Calculated properties

amorphous InGaZnO4 (cooled at 270 K/ps), O atom (of a hydroxyl; neighbours Zn at 2.09 Å (which has 4 O), In at 2.28 Å (6 O), In at 2.52 Å (6 O); H at 0.977 Å; 0.98 Å from the defect) at interstitial H (charge +1; as a hydroxyl; nearest metals Zn at 2.4 Å, Zn at 2.6 Å, In at 2.7 Å, Ga at 3.0 Å and In at 3.0 Å) | DFT-r2SCAN (remark: such values missed their lab check; a learned potential made the glass; includes a lasting rearrangement of the glass; the sign means little, as η is near 1) | ¹⁷O NMR quadrupolar coupling parameter C_Q: -4.94 MHz | electric field gradient asymmetry parameter: 0.92